{"formula": "B12P6As3Bi2Sb", "sg": "Pm", "xc": "r2SCAN", "average electron effective mass [m_0]": 0.26}
{"formula": "AgTlTe(010)", "sg": "Pnma", "case": "t_film = 7.4 Å", "xc": "HSE06@PBE", "E_vac − E_CBM [eV]": 3.6}
{"formula": "MgCdS2", "sg": "R3m", "case": "(11-20) surface, 8.1 Å film", "xc": "HSEsol", "computed min. direct gap [eV]": 3.380}
{"formula": "Mn2Ru3", "sg": "Immm", "xc": "PBE", "remark": "not the ground state", "length of lattice vector a [Å]": 2.658, "lattice constant b [Å]": 3.694, "lattice parameter c [Å]": 13.26, "mass per unit volume [g cm⁻³]": 10.54, "average nearest-neighbor distance [Å]": 2.614, "shortest nearest-neighbor distance [Å]": 2.602}